DFT results

gas-phase reaction SnPh4 → SnPh3 + Ph / ωB97M(2)//PBE0-D3(BJ) (remark: not checked against measurements) / bond dissociation enthalpy, ΔH_298 342.3 kJ/mol
removal of O₂CH from gaseous Ga(O₂CH)₂ to leave Ga(O₂CH) / B2GP-PLYP-D3(BJ)//ωB97X-D3(BJ) (remark: not checked against measurements) / bond dissociation energy D_0 2.53 eV
the gas-phase ion-pair formation e⁻ + VOBr → VBr⁺ + O⁻ + e⁻ / B2GP-PLYP-D3(BJ)//ωB97X-D3(BJ) (remark: not checked against measurements) / thermochemical onset at 0 K 12.63 eV
LiNbO3-type TaLiO₃, H(O) / r2SCAN with HSE06 band edges (remark: a further charge may be stable; this method missed its lab check) / highest stable defect charge state 1 e / minimum stable charge q_min 0.00 e